Calculated properties

At the HISS level, AuAgIn3Sn [#25] (remark: doubtful) shows an energy of mixing from AuAgIn4 and AuAgSn4 in the P4/mmm structure of -4.903 meV/atom.